First-principles data

We ran detailed balance with unit sticking on optB88-vdW//rev-vdW-DF2 on Mo(321) with adsorbed CO2 (remark: the same calculation in rev-vdW-DF2 missed its lab check on binding energies) and found that its log10 k_des(200 °C) in s⁻¹ is -5.3, its log10 k_des(300 °C) in s⁻¹ is -1.5 and its log10 k_des(400 °C) in s⁻¹ is 1.1.
We ran detailed balance with unit sticking on rev-vdW-DF2 on Ru(0001) with adsorbed CH3Cl (remark: this method missed its lab check on binding energies) and found that its log10 k_des(200 °C) in s⁻¹ is 8.7, its log10 k_des(300 °C) in s⁻¹ is 9.8 and its log10 k_des(400 °C) in s⁻¹ is 10.5.
When H2O adsorbed on Mo/Si-terminated tetragonal MoSi2(110) is calculated with detailed balance with unit sticking on RPBE//rev-vdW-DF2 (remark: the same calculation in rev-vdW-DF2 missed its lab check on binding energies), the log10 k_des(200 °C) in s⁻¹ is 12.5, the log10 k_des(300 °C) in s⁻¹ is 12.9 and the log10 k_des(400 °C) in s⁻¹ is 13.1.